DFT results

- NaC (space group I41/acd), (110) surface, 7.1 Å film: CHGNet 0.3.0 (machine-learned potential) γ_surf 0.3 J/m²
- TiNbC2 (space group R-3m), (10-10) surface, 3.6 Å thick film: DFT-r2SCAN workfunction 3.5 eV
- FeCo7 (space group P-6m2): DFT-PBEsol largest single-site spin moment (m_max) 2.398 Bohr magnetons
- W4GaS8 (space group F-43m), (001) surface, 14.7 Å thick film: revPBE (remark: doubtful: it includes the strain energy of another functional's geometry) γ_surf 0.3 J/m²
- 2H-aluminum monophosphide: r²SCAN+D3(BJ)-ATM theoretical largest energy gap near the Fermi level 2.292 eV, theoretical energy separation between the highest filled and lowest empty states 2.292 eV; vs observed: AlP (F-43m): band gap 2.45 eV (300 K)
- ScAlN2 (space group P4/mmm), (110) surface, 15.0 Å film: DFT-PBEsol theoretical minimum direct energy gap 1.069 eV
- In2Al3As5 (space group R3m), (11-20) surface, 6.2 Å film: DFT-PBEsol theoretical bandgap 0.3 eV
- MgZn2S3 (space group Cm), (010) surface, 11.5 Å film: CHGNet 0.3.0 (machine-learned potential) γ_surf 0.4 J/m²
- ordered InSe0.75S0.25 (space group P3m1), S_Se^{×} (site 3 of 3), 32 atoms/cell: PBE+D3(BJ) average outward breathing displacement of the defect's nearest neighbours -0.033 Å, maximum host-atom displacement 0.033 Å
- PtCu2 (space group P2_1/m), (010) surface, 6.8 Å thick film: DFT-r2SCAN workfunction 4.6 eV
- HfTiSi2 (space group Pmc21), (010) surface, 5.1 Å film: DFT-PBE γ_surf 2.3 J/m²
- CdHgAsI (space group R3m), neutral I vacancy, 28-atom cell, from the pure elements: WC (remark: doubtful: it includes the strain energy of another functional's geometry) energy of formation 2.2 eV
- Nb2W2MoS10, As_S (site 4 of 5) in a sheet, substituted fraction x = 1/20: DFT (LDA) theoretical largest energy gap near the Fermi level 1.139 eV, theoretical energy separation between the highest filled and lowest empty states 0.000 eV
- Ga2AlAs3 (space group P3m1), (11-20) surface, 10.2 Å thick film: DFT-HSE06 theoretical minimum direct energy gap 1.849 eV
- ordered Hf0.5Zr0.5S2 (space group P2/m), free-standing 2D crystal, layer count 2: PET-OMat-S+D3(BJ) (machine-learned potential) cleavage energy 0.4 J/m²
- lanthanum yttriate (space group P3m1): HSE06@PBE theoretical largest energy gap near the Fermi level 5.835 eV, theoretical energy separation between the highest filled and lowest empty states 5.835 eV